r2SCAN+rVV10 with HSE06 band edges predicts that tetragonal MgF2 (110) contacted by hexagonal Ru2B3 (10-10) (remark: this method failed a lab check: a barrier's change between two metals on one substrate) has an n-type barrier height of 2.61 eV and a p-type barrier height of 7.02 eV.

r2SCAN+rVV10 with HSE06 band edges gives perovskite CaSnO3 (010) contacted by perovskite Ti3AlC (110) (remark: this method failed a lab check: a barrier's change between two metals on one substrate) an n-type barrier height of 0.44 eV and a p-type barrier height of 3.76 eV.

r2SCAN+rVV10 with HSE06 band edges gives 1L-PdS2 in contact with Cu (100) (remark: this method failed a lab check: a barrier's change between two contacts, against spectra) an n-type barrier height of 0.53 eV and a p-type barrier height of 1.707 eV.

r2SCAN+rVV10 with HSE06 band edges gives the interface between Mo (110) and MgSiN2 (100) an n-type barrier height of 2.84 eV.

r2SCAN with HSE06 band edges predicts that LaSi2 on AlP(001) (remark: this method failed a lab check: a barrier's change between two contacts on one III–V crystal; this method failed a lab check: a barrier's change between two nitrides or other such compounds on Si or Ge) has an n-type barrier height of 0.82 eV and a p-type barrier height of 1.44 eV.

r2SCAN+rVV10 with HSE06 band edges gives hexagonal MoS2 (0001) contacted by bcc Cs (111) (remark: this method failed a lab check: a barrier's change between two metals on one substrate) an n-type barrier height of 0.36 eV and a p-type barrier height of 1.08 eV.

r2SCAN with hybrid band edges predicts that amorphous Hf0.6Sc0.4O1.8/Ge (remark: a learned potential made the glass; this method failed its lab check) has a conduction band discontinuity (Hf0.6Sc0.4O1.8 relative to Ge) of 2.733 eV and a valence band discontinuity (barrier for holes) of 2.723 eV.

r2SCAN+rVV10 with HSE06 band edges gives tetragonal SnO2 (100) contacted by tetragonal Hf3Ge2 (100) (remark: this method failed a lab check: a barrier's change between two metals on one substrate) an n-type barrier height of -0.43 eV and a p-type barrier height of 3.28 eV.

r2SCAN+rVV10 with HSE06 band edges predicts that monoclinic CaTiSiO5 (100) contacted by hexagonal Pt2Ge (10-10) (remark: this method failed a lab check: a barrier's change between two metals on one substrate) has an n-type barrier height of 0.95 eV and a p-type barrier height of 3.78 eV.

r2SCAN with HSE06 band edges gives the YGa–SiGe (001) interface (remark: this method failed its lab check) an n-type barrier height of 0.49 eV and a p-type barrier height of 0.55 eV.

r2SCAN with HSE06 band edges gives the Sr5Ge3–AlAs (110) interface (remark: this method failed its lab check) an n-type barrier height of 0.93 eV and a p-type barrier height of 1.06 eV.

r2SCAN with HSE06 band edges predicts that HfRh on 6H-SiC(0001) (remark: this method failed its lab check) has an n-type barrier height of 1.12 eV and a p-type barrier height of 1.79 eV.

r2SCAN with HSE06 band edges predicts that the Hf2Ga3–AlGaN2 (000-1) interface (remark: this method failed its lab check) has an n-type barrier height of 1.96 eV and a p-type barrier height of 2.22 eV.

r2SCAN with HSE06 band edges predicts that VSi2 on BAs(001) (remark: this method failed a lab check: a barrier's change between two contacts on one III–V crystal; this method failed a lab check: a barrier's change between two nitrides or other such compounds on Si or Ge) has an n-type barrier height of 1.28 eV and a p-type barrier height of 0.49 eV.

r2SCAN+rVV10 with HSE06 band edges predicts that Pm-3m FeCo(110) on P4/nmm NaMgAs(101) (remark: this method failed a lab check: a barrier's change between two metals on one substrate) has an n-type barrier height of 1.16 eV and a p-type barrier height of 0.60 eV.

r2SCAN with HSE06 band edges gives the HfNi2Si2–GaN (0001) interface (remark: this method failed its lab check) an n-type barrier height of 0.25 eV and a p-type barrier height of 2.90 eV.